Computed values

optB88-vdW//rev-vdW-DF2 predicts that the reaction MoF2* → MoF* + F* on Mo(110) precovered with 6.2 O per nm² (1.12 nm² cell) (remark: this method puts whole depositions too far uphill; the layer rearranges into a higher form than its reference, and a lower one may exist) has a reaction energy at infinite separation of the adsorbed species of 0.03 eV.